{"formula": "the product complex of the gas-phase ligand exchange WF6 + AlH(CH3)2 → WHF5 + Al(CH3)2F", "case": "singlet", "xc": "ωB97X-D3(BJ)", "W–F distance (bond broken in the reaction) [angstrom]": 2.08, "Mayer bond index of the W-F bond that the reaction cleaves": 0.46, "Al–H distance (bond broken in the reaction) [angstrom]": 3.85, "Mayer bond index of the Al-H bond that the reaction cleaves": 0.00, "distance between the W and H atoms that become bonded in the reaction [angstrom]": 1.67, "MBO of the W–H bond that forms in the reaction": 0.95}
{"formula": "GaN(0001), with OH on three in four of the top Ga atoms and H2O on the rest", "case": "reaction O-H* + MoO2Cl2 → O-MoO2Cl* + HCl (first ligand exchange), 1.05 nm² cell", "xc": "r2SCAN+rVV10", "remark": "other bonds change too; the polar slab has an unscreened field", "net Bader charge of the reacting H atom at the saddle point [e]": 0.48, "net Bader charge of the reacting Mo atom at the saddle point [e]": 2.61, "net Bader charge of the reacting Cl atom at the saddle point [e]": -0.54}
{"formula": "rock-salt MgO", "case": "substitutional Li impurity at the Mg site, defect charge -1, concentration 1e20 cm⁻³, carrier-phonon scattering not included", "xc": "HSE06 (partly with r2SCAN force constants) + T-matrix and Boltzmann transport", "remark": "the same calculation in r2SCAN missed its lab check on dopants that give free carriers", "κ_lat at 300 K with the defects modeled as pure mass disorder [W/(m K)]": 52.2}
{"formula": "Al(dmap) adsorbed on Al-terminated θ-CuAl2(001) precovered with 10.9 O per nm²", "case": "1.46 nm² cell, dmap: 1-dimethylamino-2-propoxide", "xc": "optB88-vdW//rev-vdW-DF2", "remark": "the same calculation in rev-vdW-DF2 missed its lab check on clean surfaces; the surface itself rearranges; the layer rearranges into a lower form than its reference; the layer has a lower arrangement that the search missed; may include a further rebuilding of the surface", "ΔE_form, energy zero set by solid Al and CH4, H2O, NH3 and H2 gases [eV]": 0.29, "E_ads − E_ads(clean surface), positive if weaker [eV]": -1.83}
{"formula": "low-density amorphous InGaZnO4 (5.24 g/cm³)", "case": "In atom (neighbours O at 2.00, 2.06, 2.11 and 2.14 Å; nearest metal Zn at 2.91 Å; 2.48 Å from the defect) at an O vacancy (charge +1; the missing O was bonded to 2 In and 1 Zn; nearest metals Zn at 1.9 Å, In at 2.3 Å, In at 2.5 Å, Ga at 3.1 Å and Ga at 3.8 Å)", "xc": "LAK on r2SCAN geometries", "remark": "not checked against measurements; a learned potential made the glass; the isotropic part lacks core polarization; this form is never the stable one in HSE06", "isotropic part of the ¹¹⁵In hyperfine tensor [MHz]": 51.0, "weakest principal hyperfine coupling to the indium-115 nucleus [MHz]": 47.0, "principal hyperfine parameter A_ii of ¹¹⁵In (second largest in magnitude) [MHz]": 48.0, "largest-magnitude eigenvalue of the In-115 hyperfine matrix [MHz]": 57.0}
{"formula": "electron-impact cracking of Mo(CO)4(PH3) gas to Mo(CO)3(PH3)⁺ + CO + 2e⁻", "xc": "ωB97M-V//ωB97X-D3(BJ)", "remark": "not checked against measurements; far from the other functionals", "thermochemical reaction threshold ΔE(0 K) [eV]": 8.74}
{"formula": "Al–H bond cleavage in AlH(N(CH3)3)* to form Al(N(CH3)3)* and H* on Ru(0001)", "xc": "rev-vdW-DF2", "remark": "this method missed its lab check", "reaction barrier measured from the adsorbed reactant [eV]": 0.08}
{"formula": "the aqueous cleavage of the Si-N bond of Si(CH3)2(NH2)-NHSiH3 (a cluster model of SiCN) by HF with H3O⁺", "case": "3 further explicit waters, etchant at 1 mol/L, its parts already together, associative path", "xc": "LC-ωPBE-D3(BJ)/SMD//B3LYP-D4", "remark": "this method missed its lab check; ωB97M-V's Si-N barriers are far below those from measured etch rates", "effective activation Gibbs energy at 25 °C (maximum rise above the lowest preceding minimum, reactants included) [kJ mol⁻¹]": 28.9, "log10 of the per-bond transition state theory rate in s⁻¹ at 25 °C with 1 M preformed etchant complex": 7.7}
{"formula": "fourth transition state in the aqueous cleavage of the Si-O bond of Si(OH)3-OSn(OH)3 (a cluster model of a silicate of Sn) by H3PO4", "case": "3 further explicit waters, etchant at 1 mol/L, associative path; at this point: H transfer", "xc": "B3LYP-D4/C-PCM", "Si–O distance to the leaving group [angstrom]": 1.728, "imaginary frequency magnitude [cm-1]": 555}
{"formula": "wurtzite AlN", "case": "(0001) film at -2% biaxial strain", "xc": "DFT (LDA)", "remark": "the same calculation in r2SCAN+rVV10 missed its lab check", "square of the thickness-mode electromechanical coupling factor k_t [%]": 4.6}
{"formula": "β-Ga2O3 (C2/m) with Ta on 8.33% of the Ga sites (3.2×10²¹ cm⁻³)", "case": "periodic array of neutral dopants, site beside 6 O, at the undoped r2SCAN lattice, no spin-orbit coupling", "xc": "LAK on r2SCAN geometries", "remark": "not checked against measurements; dopant states pin the Fermi level, so the carrier count is an estimate", "E_F − E_C (rigid-band approximation, undoped host at the same electron concentration) [eV]": 1.491, "g(E_F) of the undoped host in the rigid-band model at equal electron concentration [per eV per cm³]": 2.7e+21}
{"formula": "rupture by HF in an aqueous medium of the silicon-silicon bond in the Si(SiH3)(SnH3)(OH)-SiH3 cluster used to model SiGeSn", "case": "plus 3 explicit H2O, etchant conc. 1 M, proceeding associatively", "xc": "ωB97M-V/SMD//B3LYP-D4", "remark": "this method missed its lab check; a structure keeps a stray imaginary mode", "second transition-state free energy at 25 °C for silicon–silicon bond cleavage with 2 hydrogen transfers, referenced to infinitely separated reactants [kJ mol⁻¹]": 94.1}
{"formula": "Cl-terminated Si(111) (one Cl per top Si atom) with 5.2 Cl per nm² replaced by F", "case": "removal of one surface atom as SiF(g), 1.15 nm² supercell", "xc": "HSE06//r2SCAN+rVV10", "remark": "not checked against measurements; an upper bound", "removal energy at the easiest site found, with any ligands taken from the surface [eV]": 6.07}
{"formula": "wurtzite GaN with 8.33% Zn and 8.33% Hf on the cation sublattice", "case": "(0001) film, in-plane biaxial strain 0%, a single quasi-random Ga40Zn4Hf4N48 configuration", "xc": "r2SCAN+rVV10", "remark": "not checked against measurements", "piezoelectrically stiffened longitudinal sound velocity along the c axis [km s⁻¹]": 7.28}
{"formula": "B20 RhSi", "sg": "P213", "xc": "DFT-r2SCAN", "remark": "not checked against measurements", "squared intraband plasma frequency in energy units, ħ²ω_p² [eV²]": 2.04}
{"formula": "NiSi", "sg": "Pnma", "case": "substrate-free layer, 0.67 nm thick, parallel to the (010) plane, thickness: 4 atomic layers, adsorbate: H (ordered, top side only), coverage: 3.5 atoms/nm²", "xc": "PBEsol on rescaled r2SCAN geometries", "density of states at the Fermi energy per conductor atom [states/(eV atom)]": 0.338}
{"formula": "interstitial H in amorphous In-Ga-Zn oxide (In:Ga:Zn = 1:1:2)", "case": "162-atom sample no. 1", "xc": "DFT-r2SCAN", "remark": "a learned potential made the glass; the activation energy is too high, to judge by measurements", "minimax barrier for long-range diffusion starting at the lowest-energy site, charge state +1 [eV]": 1.20}
{"formula": "Pt2Al", "sg": "Pnma", "case": "r2SCAN structure, axes b < a < c", "xc": "r2SCAN + spin-orbit coupling + Boltzmann transport with a constant mean free path", "remark": "not checked against measurements", "Δρ_⊥/ρ_0 (orbital, averaged over three axes, Bλ = 100 T·nm) [%]": 2.0, "Δρ_⊥/ρ_0 (orbital, averaged over three axes, Bλ = 1000 T·nm) [%]": 52, "orbital Δρ_∥/ρ_0 averaged over three axes at Bℓ = 100 T·nm [%]": 0.75, "orbital Δρ_∥/ρ_0 averaged over three axes at Bℓ = 1000 T·nm [%]": 18}
{"formula": "gaseous Ru(OH)3", "case": "name: trihydroxoruthenium", "xc": "ωB97X-D3(BJ)", "Ru–O interatomic distance (central atom to ligand) [angstrom]": 1.841, "O–Ru–O valence angle [degrees]": 120}
{"formula": "InCl(NiPr2) + Cl channel of gas-phase InCl2(NiPr2) dissociation", "xc": "B2GP-PLYP-D3(BJ)//ωB97X-D3(BJ)", "remark": "not checked against measurements", "bond dissociation energy D_0 [eV]": 3.73}
{"formula": "Co", "sg": "P63/mmc", "case": "decohesion at a (0001) layer of antimony atoms substituting for cobalt, Γ_Sb = 4.78 nm⁻² (1 per 4 primitive 2D cells), cell charge q = 0, cut between atomic planes spaced by 1.98 Å, post-cleavage state with Sb on the geometry-optimized surface", "xc": "DFT-PBEsol", "vacuum work function (of the face with Sb) [eV]": 4.5}
{"formula": "wurtzite Al0.67Sc0.33N with 4.17% Ca and 4.17% Si on the cation sublattice", "case": "relaxed lattice parameters and positions (zero stress), one Al28Sc16Si2Ca2N48 SQS, no configurational averaging", "xc": "r2SCAN+rVV10", "calculated density [g/cm^3]": 3.372, "effective IR-active phonon frequency for E ⊥ c [cm-1]": 595, "effective polar phonon frequency along c [cm-1]": 493}
{"formula": "gaseous GeH(NH2)3", "case": "name: triaminogermane", "xc": "CCSD(T)//ωB97X-D3(BJ)", "remark": "not checked against measurements", "ionization energy without geometry relaxation [eV]": 9.28, "adiabatic ionisation potential (AIP) [eV]": 8.71}
{"formula": "HCl* dissociation to Cl* and H* on the Al-terminated Al3Ti(110) surface", "xc": "optB88-vdW//rev-vdW-DF2", "remark": "the same calculation in rev-vdW-DF2 missed its lab check", "reaction barrier measured from the adsorbed reactant [eV]": 0.19, "transition-state energy referenced to the vapour-phase reactant [eV]": -0.09}
{"formula": "amorphous In-Ga-Zn-O (In:Ga:Zn = 1:3:6)", "case": "Ga atom (bonded to 3 O; to 4 O without the defect; 1.26 Å from the defect) at an O vacancy holding one H (charge -1; as H on metal; the missing O was bonded to 2 Ga and 2 Zn; nearest metals Ga at 1.3 Å, Zn at 1.8 Å, Zn at 2.0 Å, Zn at 3.1 Å and Ga at 3.6 Å)", "xc": "DFT-r2SCAN", "remark": "such values missed their lab check; a learned potential made the glass; metals trap two of the electrons, and in HSE06 such forms are almost never as stable as charge +1; includes a lasting rearrangement of the glass", "⁷¹Ga quadrupolar coupling constant C_Q [MHz]": -31.0, "EFG asymmetry parameter η": 0.41}
{"formula": "aqueous conversion of [Hf(C2H3O2)(OH)5]²⁻ (distorted pentagonal bipyramidal, singlet, ligand bound by 2 carboxyl O) to [Hf(C2H3O2)(OH)5]²⁻ (octahedral, singlet, ligand bound by 1 carboxyl O)", "case": "ligand, in any protonation state: acetate", "xc": "LC-ωPBE-D3(BJ)/SMD//B3LYP-D4 with no outer waters", "remark": "not checked against measurements", "standard-state Gibbs free energy change (25 °C) [kJ mol⁻¹]": -5.7}
{"formula": "amorphous gallium-zinc oxide (5:1 Ga:Zn)", "case": "Ga atom (bonded to 4 O; 3.51 Å from the defect) at an O vacancy holding one H (charge +1; as H on metal; the missing O was bonded to 2 Ga and 2 Zn; nearest metals Ga at 1.9 Å, Zn at 2.0 Å, Zn at 2.3 Å, Ga at 2.4 Å and Ga at 3.2 Å)", "xc": "DFT-r2SCAN", "remark": "such values missed their lab check; a learned potential made the glass", "⁷¹Ga quadrupolar coupling constant C_Q [MHz]": 15.0, "EFG asymmetry parameter η": 0.39}
{"formula": "decomposition of chemisorbed or physisorbed NiCl2 to surface-bound NiCl and Cl on Al/Ni-terminated NiAl(110)", "xc": "r2SCAN+rVV10//rev-vdW-DF2", "remark": "this method puts whole depositions too far uphill", "surface reaction energy ΔE, each adsorbate in its own cell [eV]": 0.11}
{"formula": "wurtzite AlN doped with 33.3% In on the cation sites", "case": "(0001) film, in-plane biaxial strain -1%, a single quasi-random Al32In16N48 configuration", "xc": "DFT (LDA)", "remark": "the same calculation in r2SCAN+rVV10 missed its lab check", "square of the thickness-mode electromechanical coupling factor k_t [%]": 4.1}
{"formula": "SiF3-N(SiH3)2 + H2SO4 reaction in water (Si–N bond breaking, silicon nitride cluster model)", "case": "associative reaction path, 1 M etchant as a preformed complex, 3 added explicit waters", "xc": "LC-ωPBE-D3(BJ)/SMD//B3LYP-D4", "remark": "this method missed its lab check; no saddle was found, so a constrained structure stands in for it", "activation free energy from the separated reactants to the first transition state (Si–O bond formation) at 25 °C [kJ mol⁻¹]": 52.4}
{"formula": "gaseous SiMe3Cl", "case": "name: chlorotrimethylsilane", "xc": "PBE0-D3(BJ)//ωB97X-D3(BJ)", "remark": "not checked against measurements", "ionization energy without geometry relaxation [eV]": 10.24, "adiabatic ionisation potential (AIP) [eV]": 9.61}
{"formula": "ordered Hf0.5Zr0.5O2", "sg": "Pc", "case": "substitutional Si impurity at the Hf site neighboring a H interstitial defect, chemically ordered alloy, most stable configuration at every charge state", "xc": "DFT-HSE06", "remark": "not checked against measurements", "ΔE_form at ε_vol = -1.5% (hydrostatic), q = -1, E_F at VBM [meV]": 153, "ΔE_form at ε_vol = +1.5% (hydrostatic), q = -1, E_F at VBM [meV]": -151, "strain-induced shift in formation energy under -2% in-plane biaxial strain on (001), q = -1, E_F = E_VBM [meV]": 274, "strain-induced shift in formation energy under +2% in-plane biaxial strain on (001), q = -1, E_F = E_VBM [meV]": -358, "change in defect formation energy at -1% strain under uniaxial stress along [100], charge state -1, Fermi level at the VBM [meV]": 28, "change in defect formation energy at +1% strain under uniaxial stress along [100], charge state -1, Fermi level at the VBM [meV]": -34}